compound  symmetry  theory  electronic density of states near the Fermi level (within about 0.2 eV) [states/eV per atom]
C5Ta4W  R-3m, #166  GGA-PBEsol  0.397